Calculated properties

[RPBE on r²SCAN geometries] silver in place of an nickel atom in amorphous Ni₆₀Nb₄₀, averaged over the different sites (remark: the same calculation in r2SCAN missed its lab check; a learned potential made the glass; only 1 site gave a value; sites were chosen for an easy hop of the host's atom): vacancy-hop activation energy relative to Ni self-diffusion (migration barrier difference minus binding energy) = -0.47 eV